cubic Tl3SbBr6 (Fm-3m), constrained to the Cs3SbBr6 lattice by HSE06@PBE -> calculated band gap 2.2 eV
tetragonal Ti2AlCN2 (I4mm), 8 GPa by DFT (PBEsol) -> density of states within about 0.4 eV of the Fermi level 0.232 states/eV per atom
monoclinic Si (C2/m), ε_biax = +1.2% in the (010) plane by DFT (PBEsol) -> calculated smallest direct gap 0.641 eV; vs expt.: unstrained Si (Fd-3m): smallest direct gap = 3.5 eV (single crystal, approximate)
orthorhombic BiMoN3 (Ama2), under uniaxial strain of +1% in the [100] direction by DFT (PBEsol) -> electron effective mass 0.37 electron masses